{"compound": "GaN(0001) with OH (θ = 0.75) and H₂O (θ = 0.25) coadsorbed on separate surface Ga atoms", "system": "etch step *Ga + *OH + HBr(g) → *Ga-Br + H2O(g) (HBr turning OH into H2O), surface unit cell of 1.05 nm²", "method": "RPBE//r2SCAN+rVV10", "remark": "not checked against measurements; other bonds change too; the polar slab has an unscreened field; the surface is metastable, as it has a lower form", "reaction energy at infinite separation of both reactants and products [eV]": -0.22, "energy of the adsorbed products relative to the separated reactants, before desorption [eV]": 0.40}
{"compound": "N₂H₄ on the (100) surface of rhodium", "method": "r2SCAN+rVV10//rev-vdW-DF2", "remark": "the same calculation in rev-vdW-DF2 missed its lab check", "E_ads (negative if bound) [eV]": -1.89, "E_f (vs. NH₃(g), H₂(g)) [eV]": 0.16}